First-principles data

r²SCAN+U run on MnTiO2F2 in Pmmm finished: density = 4.09 g/cm³, energy above competing phases = 101 meV/atom
r²SCAN run on tetragonal Al1 As2 Ni4 in P42/mnm finished: density = 7.36 g/cm³, cohesive energy = 4.09 eV/atom, states at Fermi level = 0.48 per eV per atom
r²SCAN run on cubic C1 La4 in Pm-3m finished: density = 6.06 g/cm³, energy above competing phases = 174 meV/atom, cohesive energy = 4.63 eV/atom, states at Fermi level = 1.10 per eV per atom
vdW-DF3-opt2 run on rhombohedral Cl1 H1 Lu1 in R-3m finished: density = 6.96 g/cm³, energy above competing phases = -50 meV/atom, states at Fermi level = 0.16 per eV per atom
r²SCAN run on triclinic Cs14 Cu11 O13 in P1 finished: density = 4.52 g/cm³, energy above competing phases = 36 meV/atom, cohesive energy = 3.41 eV/atom
r²SCAN+U run on monoclinic K1 O8 V4 in C2/m finished: density = 4.22 g/cm³, energy above competing phases = -2 meV/atom
r²SCAN run on LaRuSi in P4/nmm finished: density = 6.86 g/cm³, cohesive energy = 5.81 eV/atom, states at Fermi level = 0.73 per eV per atom
r²SCAN+D3 run on SiH2F2 in P21/c finished: density = 1.72 g/cm³
r²SCAN run on orthorhombic O3 Tl1 V1 in Pnma finished: density = 5.48 g/cm³, energy above competing phases = 13 meV/atom, cohesive energy = 5.15 eV/atom [measured: O3 Tl1 V1 (Pbcm): density = 6.09 g/cm³ (290 K)]
r²SCAN+U run on orthorhombic Cd1 Fe2 La1 O6 in Pmc21 finished: density = 6.65 g/cm³, energy above competing phases = 42 meV/atom, states at Fermi level = 0.14 per eV per atom
r²SCAN+U run on monoclinic F5 Fe3 O2 in C2 finished: density = 4.31 g/cm³
r²SCAN run on hexagonal Au1 C1 Na1 O3 in P63/mcm finished: density = 3.86 g/cm³, energy above competing phases = 46 meV/atom, cohesive energy = 4.70 eV/atom